Computed values

With r2SCAN+D3(BJ), we obtain for monoclinic C9H9ClO3 (space group P21) (at a pressure of 0.5 GPa) (remark: doubtful) an electron effective mass m* of 6.05 m₀.

With DFT-LDA, we obtain for RbCdCO3F (space group P-6m2) an electron effective mass m* of 0.39 m₀.

With DFT-LDA, we obtain for orthorhombic ordered W0.75Mo0.25S2 (space group Imm2) (remark: doubtful) an electron effective mass m* of 0.51 m₀.

Calculations on CO2 (space group P42/mnm) (at 2 GPa) with DFT-LDA yield an electron effective mass m* of 0.80 m₀.